Calculated properties

Crystal & Symmetry & Method & Remark & B0 [GPa] \\
\hline
Hg2ZnCdS4 & Cm, no. 8 & DFT-PBEsol & - & 64 \\
CaTlInPbBr6 & R3, no. 146 & DFT-PBEsol & - & 21 \\
V4W3Mn & P4/mmm & PET-OMat-S (machine-learned potential) & - & 232 \\
Pt3Al & Pm-3m & PET-OMat-S (machine-learned potential) & - & 217 \\
SrMgZnGe2 & I-4m2 & PET-MAD-S 1.6 (machine-learned potential) & - & 53 \\
La2AgCu & Pmn2_1, no. 31 & DFT-PBEsol & - & 56 \\
Ca3Mg2Ag & P4/mmm & PET-OMat-S (machine-learned potential) & - & 26 \\
Mg2NiCu & Fm-3m & DFT (LDA) & - & 91 \\
In3GaTeS3 & Pm, no. 6 & MACE-MPA-0+D3(BJ) (machine-learned potential) & doubtful: it relaxed to a cell whose proportions differ from the given one's by over 8% & 32 \\
CaPtZn2 & R3m, no. 160 & DFT-PBEsol & - & 69 \\
ZrV6MnFe & Cm & SevenNet-l3i5 (machine-learned potential) & - & 159 \\
Ga5PSb4 & Imm2 & PET-MAD-S 1.6 (machine-learned potential) & - & 53 \\
Zn4Si3GeO12 & P-1, no. 2 & MACE-MPA-0 (machine-learned potential) & - & 220 \\
Hf2O & Pnnm & DFT-r2SCAN & - & 182 \\
Ba2Ga3Ge & P6/mmm & MACE-MPA-0 (machine-learned potential) & - & 35 \\
MnFe5Ni6 & C2/m, no. 12 & DFT-PBEsol & - & 193 \\